| formula | case | functional | remark | ⁶⁷Zn electric quadrupole coupling e²qQ/h [MHz] | ηQ | N↑ − N↓ in the atom's Voronoi cell [electrons] | Nd↑ − Nd↓ in the atom's PAW sphere [electrons] |
|---|---|---|---|---|---|---|---|
| zinc-blende GaAs | zinc atom occupying a gallium lattice site complexed with an arsenic vacancy, charge -1, spin 1/2, about Cs symmetry, nucleus: Zn with 3 As at 2.39 to 2.40 Å, part of the defect, 4.12 Å from the atom with the most spin | HSE06 | this charge is never the stable one | 53.4 | 0.03 | 0.005 | 0.001 |